AM05 run on Ru5Ir [R32] (remark: doubtful: it includes the strain energy of another functional's geometry) finished: energy of formation = -0.03 eV per atom